Crystal; System; Theory; E_⊥(Cl) at t = 14 fs [eV]; E_⊥(Cl) at t = 27.08 fs [eV]; E_⊥(Cl) at t = 47.06 fs [eV]; E_⊥(Cl) at t = 71.87 fs [eV]
monolayer of MoS2, then modified (added Cl: 2.9 per nm²); recoil ejection of Cl from the surface, kick along the outward normal to the Cl atom, which has 1 Cl-Mo bond to the surface and is outermost, 1.40 nm² cell at 0 K, one trajectory after a recoil of 3.439 eV; r2SCAN molecular dynamics; 2.55; 1.66; 0.94; 0.59